First-principles data

crystal  space group  theory  result
Ni2CoFe3  P3m1  GGA-PBEsol  cell length a 2.447 angstrom; c lattice constant 12.20 angstrom; calculated density 9.025 g/cm³; mean nearest-neighbour distance 2.440 angstrom
AgNiAl3  R3m  MACE-MPA-0 (machine-learned potential)  formation enthalpy -0.07 eV/atom